Q: What does LDA give for PdPTe(010) in Cm (9.1 Å film)?
A: The mean distance to the nearest neighbour is 2.426 Å, the distance between the film's outermost nuclei is 7.367 Å and the shortest distance between two atoms is 2.303 Å.

Q: What does PBE+D3(BJ) give for a sheet of Li2Mo6P3Cl3 in Pm (2 layers)?
A: The mean distance to the nearest neighbour is 2.504 Å, the height between the outermost atoms is 12.84 Å and the mean spacing of the layers is 7.012 Å.

Task: estimate the PBE result for the (010) surface of WTiO4 in Cmmm (10.4 Å film).
Answer: mean distance to the nearest neighbour 1.949 Å, distance between the film's outermost nuclei 9.713 Å and shortest distance between two atoms 1.859 Å

Task: estimate the PBEsol result for a (10-10)-oriented film of zinc monosulfide (about 10 Å thick, with Te for the outermost S).
Answer: mean distance to the nearest neighbour 2.338 Å, height between the outermost atoms 9.015 Å and distance from a replaced site to the nearest atom of the rest of the film 2.485 Å